DFT (LDA) predicts that TiMo6 (Fmmm) has a density of states within about 0.2 eV of the Fermi energy of 0.711 states/eV per atom.